compound; space group; method; theoretical band gap [eV]
Ti15GeS32; R-3m, rhombohedral; r2SCANh; 0.40
BaCaTi2O6; Amm2, orthorhombic; HSE06; 3.67